| formula | symmetry | functional | result |
|---|---|---|---|
| B11 Ba4 F1 O20 | Cmc2₁ | an optimally tuned hybrid (PBE-based, with a spin-orbit correction) | calculated lowest direct band gap minus fundamental band gap from the optimally tuned hybrid 0.00 eV |
| barite-type SrBeF₄ | - | HSE06 hybrid DFT | calculated energy gap 9.89 eV |
| Ga1 N3 Pb1 Sr5 | Pnma | r2SCAN+rVV10 | formation energy from the elements -0.75 eV per atom |
| Ga4TeS3 | P63/mmc | HSE06 hybrid DFT | formation energy from the elements -0.66 eV per atom |